When a nanosheet of Ga1 Te1 (both in-plane lattice constants changed by -0.75%) is calculated with rev-vdW-DF2, the valence band maximum below the vacuum level is 5.40 eV. When Hf1 O6 Pb2 Sn1 (space group #87) (pressure: 8 GPa) is calculated with GLLB-SC, the calculated E_g is 4.27 eV. When Ge1 Ni8 Si7 (space group #6) (uniaxial strain ε = +3% along [100]) is calculated with SevenNet-0 (machine-learned potential), the atomic volume is 12.4 Å^3/atom. We ran SevenNet-l3i5+D3(BJ) (machine-learned potential) on Cd2 S1 Se1 (space group #160) (ε_biax = -3% in the (0001) plane, all other strains zero) and found that its strain energy is 18.87 meV per atom and its avg. in-plane stress (+ = tension) is -3.949 GPa. When Ni4O5 (space group Cmcm) is calculated with MACE-MPA-0 (machine-learned potential), the isotropic shear modulus μ (Hill approximation) is 75.57 GPa and the modulus of elasticity (Hill average) is 201.0 GPa. When I8 In1 Mg2 Tl1 (space group #65) is calculated with DFT-PBE (remark: doubtful: it includes the strain energy of another functional's geometry), the formation energy per atom is -0.82 eV/atom. We ran HSE06@PBE on Ge1 O4 Zr1 (space group #31) and found that its calculated E_g is 3.81 eV. When Ag2 Ge2 O3 (space group #166) (pressure: 4.5 GPa) is calculated with DFT-PBEsol (remark: without LO-TO splitting), the highest-frequency Γ mode without LO–TO splitting is 682 cm⁻¹. When AlBN2 (space group P3m1) (-3.6% biaxial strain in the (0001) plane) is calculated with DFT-PBE, the calculated E_g is 3.62 eV. We ran CHGNet 0.3.0 (machine-learned potential) on Cu2 Mn1 Se4 Sn1 (space group #38) and found that its ΔE relative to the I-42m configuration is 16.61 meV per atom. We ran DFT-PBE on sphalerite ZnTe and found that its a is 6.177 Å, its ρ_calc is 5.439 g/cm3, its average distance from each atom to its closest neighbor is 2.675 Å, its shortest Zn–neighbor distance in the first coordination shell is 2.675 Å and its largest Zn–ligand distance in the first coordination shell is 2.675 Å. In experiments on it, a = 6.101 Å and the density is 5.641 g/cm³ (sphalerite type, 298 K, X-ray diffraction). We ran PET-MAD-S 1.6 (machine-learned potential) on Ga4 S1 Se2 Te1 (space group #156) (P3m1 atomic arrangement with 12% mixed pairs) (remark: doubtful: it includes the strain energy of another functional's geometry) and found that its ΔE relative to the P3m1 ordered structure (25% unlike pairs) is -0.554 meV per atom. When TaNbC2 (space group P-6) is calculated with r²SCAN+rVV10 (remark: doubtful: it includes the strain energy of another functional's geometry), the formation energy per atom is -0.21 eV/atom. We ran DFT-r2SCAN on rock-salt TiN (space group Fm-3m) (+1.5% biaxial strain in the (001) plane, other dimensions held) and found that its calculated E_g is 0.00 eV. In the lab, unstrained TiN (rock-salt (B1), Fm-3m) shows a band gap of 0 eV (a metal, no gap). We ran DFT-PBEsol on Hf1 O4 Zr1 (space group #11) and found that its calculated minimum direct energy gap is 4.296 eV. When Li2TaNbO6 (space group R-3) is calculated with DFT-PBEsol, the single-crystal elastic constant C13 is 105.0 GPa, the single-crystal elastic constant C33 is 285.4 GPa, the single-crystal elastic constant C44 is 111.4 GPa, the VRH Poisson's ratio is 0.227, the longitudinal acoustic velocity (polycrystalline average) is 6.835 km s⁻¹ and the isotropic aggregate V_S is 4.062 km s⁻¹.